DFT results

rev-vdW-DF2 predicts that the reaction cyclo[C(C(C)(CH3))CHCHC(CH2)CHCH]* → cyclo[C(C(C)(CH3))CHCC(CH2)CHCH]* + H* on Ru(0001) has a C-H separation at the saddle point for the dissociating bond of 1.66 Å, an abs(ν_imag) at the TS, rigid slab of 886 1/cm, a net adsorbate charge at the transition state from Bader analysis of -1.16 e and a ΔE_ZPE‡ for the forward reaction of -0.21 eV.